| compound | system | method | remark | result |
|---|---|---|---|---|
| amorphous phase of InGaZnO4 | reaction Ga-O + H2O → Ga-OH + H-O of one molecule with one Ga-O bond, for cleavage of an individual 1.91 Å Ga–O bond chosen for a low-lying transition state, target Ga bearing 5 O, departing O shared by 2 Ga and 1 In at 104° and 105° to that bond | transition-state theory on r2SCAN+rVV10 | not checked against measurements; a learned potential made the glass; other bonds change too; includes the molecule's move from another atom, where it may react more easily; a higher saddle may lie on the way; no tunnelling or back reaction | log10 of the prefactor in s⁻¹ (including the zero-point term, 25 °C) 12.7; log10 of the prefactor in s⁻¹ (including the zero-point term, 400 °C) 13.0; log10 of the prefactor in s⁻¹ (including the zero-point term, 900 °C) 13.2 |
| amorphous phase of Si4O5N2 | reaction Si-O + HBr → Si-Br + H-O of one molecule with one Si-O bond, one bond chosen as representative, 1.64 Å long, coordination 3 O + 1 N at the attacked Si and 2 Si at the leaving O, angle at that O 117° | transition-state theory on r2SCAN+rVV10 | not checked against measurements; a learned potential made the glass; rough, as the saddle's unstable mode wasn't resolved; no tunnelling or back reaction | log10 of the prefactor in s⁻¹ (including the zero-point term, 900 °C) 11.9 |